Simulation summary

We ran HSE06 on a Li_Ga-In_Ga pair in beta-Ga2O3 (space group C2/m) (charge -1, spin 1/2, on the Ga site with 4 O at a mean 1.84 Å and the Ga site with 6 O at a mean 2.00 Å, about C1 symmetry, nucleus: O with 1 Ga at 1.98 Å, 1 Li at 2.00 Å and 1 In at 2.17 Å, with the most spin) and found that its net p-electron spin within the atom's projector augmented-wave sphere is 0.708 electrons.
We ran HSE06 on a V_O-Ga_Ge pair in tetragonal GeO2 (charge 0, spin 1/2, about Cs symmetry, nucleus: O with 3 Ge at 1.86 to 1.91 Å, 1.91 Å from the atom with the most spin) (remark: this charge is never the stable one) and found that its net p-electron spin within the atom's projector augmented-wave sphere is 0.037 electrons.
When C on O's site next to La on Hf's site in monoclinic HfO2 (space group P21/c) (charge +2, spin 1/2, on the O site with 3 Hf at a mean 2.08 Å, about C1 symmetry, nucleus: O with 1 C at 1.42 Å and 3 Hf at 2.21 to 2.34 Å, 1.42 Å from the atom with the most spin) is calculated with HSE06, the net p-electron spin within the atom's projector augmented-wave sphere is 0.051 electrons.
When Mn_Ti in tetragonal SrTiO3 (charge 0, spin 3/2, about C1 symmetry, nucleus: O with 1 Mn at 1.94 Å, 1 Ti at 1.94 Å and 3 Sr at 2.67 to 2.78 Å, 1.94 Å from the atom with the most spin) is calculated with HSE06 (remark: some of the distortion may be the host's own; its structure isn't quite that of the measured centre), the net p-electron spin within the atom's projector augmented-wave sphere is -0.004 electrons.
We ran HSE06 on Te_O in baddeleyite (ZrO2) (charge +1, spin 1/2, on the O site with 3 Zr at a mean 2.09 Å, about C1 symmetry, nucleus: O with 3 Zr at 2.11 to 2.37 Å and 1 Te at 2.40 Å, 2.4 Å from the atom with the most spin) (remark: this charge is never the stable one) and found that its net p-electron spin within the atom's projector augmented-wave sphere is 0.132 electrons.
When a B_Si-Al_Si pair in sinoite (Si2N2O) (charge +1, spin 3/2, about C1 symmetry, nucleus: N with 1 B at 1.66 Å and 2 Si at 1.81 to 1.82 Å, 2.58 Å from the atom with the most spin) is calculated with HSE06, the net p-electron spin within the atom's projector augmented-wave sphere is 0.514 electrons.
When a Sc_Al-B_Al pair in AlN (charge +1, spin 1/2, about Cs symmetry, nucleus: N with 4 Al at 1.87 to 1.90 Å, 2.91 Å from the atom with the most spin, mean of 2 alike) is calculated with HSE06, the net p-electron spin within the atom's projector augmented-wave sphere is 0.031 electrons.
When a Ge_Al-F_O pair in α-Al2O3 (charge -1, spin 1/2, about C1 symmetry, nucleus: O with 4 Al at 1.87 to 1.99 Å, 2.86 Å from the atom with the most spin) is calculated with HSE06 (remark: this charge is never the stable one), the net p-electron spin within the atom's projector augmented-wave sphere is 0.017 electrons.
When a V_Zn-Ag_Zn pair in ZnO (charge -2, spin 1/2, about Cs symmetry, nucleus: O with 3 Zn at 1.93 to 1.94 Å and 1 Ag at 2.39 Å, 2.39 Å from the atom with the most spin, mean of 2 alike) is calculated with HSE06, the net p-electron spin within the atom's projector augmented-wave sphere is 0.061 electrons.
When Pt_Mg in MgO (charge +1, spin 1/2, about D4h symmetry, nucleus: O with 5 Mg at 2.02 to 2.11 Å and 1 Pt at 2.26 Å, 2.26 Å from the atom with the most spin, mean of 2 alike) is calculated with HSE06, the net p-electron spin within the atom's projector augmented-wave sphere is 0.135 electrons.
When Sb_Y in bixbyite Y2O3 (charge -3, spin 1/2, on the Y site with 6 O at a mean 2.28 Å, about C2 symmetry, nucleus: O with 4 Y at 2.19 to 2.33 Å, 3.73 Å from the atom with the most spin, mean of 2 alike) is calculated with HSE06 (remark: this charge is never the stable one), the net p-electron spin within the atom's projector augmented-wave sphere is 0.019 electrons.
When an Y_Ti-Al_Ti pair in anatase TiO2 (space group I41/amd) (charge -1, spin 1/2, about Cs symmetry, nucleus: Ti with 6 O at 1.83 to 2.16 Å, 2.16 Å from the atom with the most spin) is calculated with HSE06 (remark: this charge is never the stable one), the net p-electron spin within the atom's projector augmented-wave sphere is -0.003 electrons and the atomic d spin population ρ_d (PAW sphere) is -0.017 electrons.
When a C_O-Al_Zr pair in HfZrO4 (space group Pc) (polar orthorhombic phase, Hf and Zr in alternate (001) planes, charge 0, spin 1/2, on the O site with 1 Hf and 2 Zr at a mean 2.11 Å, about C1 symmetry, nucleus: O with 1 C at 1.48 Å, 1 Zr at 2.11 Å and 2 Hf at 2.21 to 2.84 Å, 1.48 Å from the atom with the most spin) is calculated with HSE06, the net p-electron spin within the atom's projector augmented-wave sphere is 0.037 electrons.
We ran HSE06 on Hg on In's site in bixbyite In2O3 (space group Ia-3) (charge 0, spin 1/2, on the In site with 6 O at a mean 2.19 Å, about C2 symmetry, nucleus: O with 1 Hg at 2.13 Å and 3 In at 2.19 to 2.23 Å, with the most spin, mean of 2 alike) and found that its net p-electron spin within the atom's projector augmented-wave sphere is 0.189 electrons.
We ran HSE06 on N on As's site next to S on As's site in zinc-blende GaAs (space group F-43m) (charge 0, spin 1/2, about Cs symmetry, nucleus: N with 4 Ga at 2.04 to 2.08 Å, part of the defect, 2.08 Å from the atom with the most spin) (remark: this charge is never the stable one; probably depends on the cell's size) and found that its net p-electron spin within the atom's projector augmented-wave sphere is 0.032 electrons.